Task: estimate the r2SCAN+SOC result for monoclinic Rb$_2$Cu$_2$HgCl$_6$ (No. 12).
Answer: SOC-corrected r2SCAN band gap 0.50 eV

Task: estimate the r2SCAN+SOC result for rhombohedral Y$_9$Al$_5$S$_{21}$ (No. 146).
Answer: SOC-corrected r2SCAN band gap 2.80 eV

Task: estimate the r2SCAN+SOC result for monoclinic C$_3$H$_{10}$NI (No. 11).
Answer: SOC-corrected r2SCAN band gap 4.96 eV

Task: estimate the r2SCAN+SOC result for trigonal RaPbTeO$_6$ (No. 149).
Answer: SOC-corrected r2SCAN band gap 2.19 eV

Q: What does r2SCAN+SOC give for orthorhombic Ag$_5$BiS$_4$ (No. 59)?
A: The SOC-corrected r2SCAN band gap is 0.23 eV.

Q: What does r2SCAN+SOC give for orthorhombic TlCdBr$_3$ (No. 62)?
A: The SOC-corrected r2SCAN band gap is 2.88 eV.

Task: estimate the r2SCAN+SOC result for monoclinic K$_2$Ga$_2$As$_2$O (No. 12).
Answer: SOC-corrected r2SCAN band gap 1.28 eV

Q: What does r2SCAN+SOC give for monoclinic PbNpBO$_6$ (No. 5)?
A: The SOC-corrected r2SCAN band gap is 0.64 eV.

Task: estimate the r2SCAN+SOC result for AgInGeS4 (I-4).
Answer: SOC-corrected r2SCAN band gap 1.89 eV

Q: What does r2SCAN+SOC give for hexagonal Rb$_2$Na$_3$CuAs$_2$ (No. 194)?
A: The SOC-corrected r2SCAN band gap is 0.50 eV.

Task: estimate the r2SCAN+SOC result for TlAgSn2Cl6 (P1).
Answer: SOC-corrected r2SCAN band gap 2.81 eV

Q: What does r2SCAN+SOC give for orthorhombic AgGaTeS (No. 24)?
A: The SOC-corrected r2SCAN band gap is 1.06 eV.